Formula & Method & Remark & Mean number of N neighbors of a Si atom (within 2.2 Å) \\
\hline
amorphous Mo36Si18N46 & r2SCAN meta-GGA & not checked against measurements; a learned potential made the glass & 3.3 \\